We ran r2SCAN on Hg₂SeS (P4̄m2) (remark: doubtful) and found that its formation energy is -0.2 eV per atom.

We ran PET-OMAD-S (machine-learned potential) on Al₅PSb₄ (R3m) and found that its formation energy is -0.2 eV per atom.

We ran SCAN on zirconium(IV) selenide (ZrSe₂) (P6₃/mmc) (remark: doubtful: it includes the strain energy of another functional's geometry) and found that its formation energy is -1.4 eV per atom.

When CdHgV₄O₈ (F4̄3m) is calculated with LDA (remark: not the ground state), the formation energy is -2.1 eV per atom.